{"compound": "dried a-SiO₂ substrate with strained Si exposed at the surface and free OH at 1.4 groups/nm²", "system": "reaction O-H* + RuCp2 → O-Ru(C5H5)* + CpH (RuCp2 = bis(cyclopentadienyl)ruthenium), 1.45 nm² cell", "method": "r2SCAN+rVV10", "remark": "this method missed its lab check on barriers; one patch of a glass that a learned potential made; the slab has a lower form", "ΔE‡ (from the adsorbed state) [eV]": 2.03, "E_TS − E(separated reactants) [eV]": 1.19}
{"compound": "clean W(110)", "system": "reaction [C5H7O2]* + WF6 → F* + [C5H7O2]WF5* at a full inhibitor layer of acetylacetone (enol) (bound by Hacac → C5H7O2* + ½ H2; 2.7 per nm²), 1.48 nm² cell", "method": "optB88-vdW//r2SCAN+rVV10", "remark": "not checked against measurements; the adsorbed precursor is ionized, so this holds only at about one per cell", "ΔE‡ (from the adsorbed state) [eV]": 1.60}
{"compound": "1 ML H(fcc)/Ru(0001)", "system": "reaction MoOCl4 → MoCl4* + O*, 1.01 nm² cell", "method": "RPBE//r2SCAN+rVV10", "remark": "r2SCAN+rVV10 missed its lab check on barriers; crowded by its periodic images; the adsorbed molecule is an ion", "ΔE‡ (from the adsorbed state) [eV]": 2.29}
{"compound": "a-Si₃N₄ with 4.3 NH₂/nm² and 4.3 NH/nm²", "system": "reaction N-H* + MoCl5 → N-MoCl4* + HCl at a full inhibitor layer of butyltrihydroxysilane (bound by Si(nBu)(OH)3 + NH2* → SiC4H11O3* + NH3; 3.4 per nm²), 1.16 nm² cell", "method": "r2SCAN+rVV10", "remark": "not checked against measurements; a higher saddle may lie on the way; from a constrained structure, not a true saddle; its edge-sharing tetrahedra may be unusually reactive; its electronic state is in doubt; one patch of a glass that a learned potential made; the slab has a lower form", "ΔE‡ (from the adsorbed state) [eV]": 2.74}